ordered Hf0.5Zr0.5O2 (space group Pc, monoclinic), S-on-O substitution, polar orthorhombic phase, alternating Hf and Zr (001) planes, 0 charge state, 3-fold coordinated O site, C1 symmetry; RPBE at r2SCAN's lattice; average S–Hf bond length over 2 bonds to the defect S 2.379 angstrom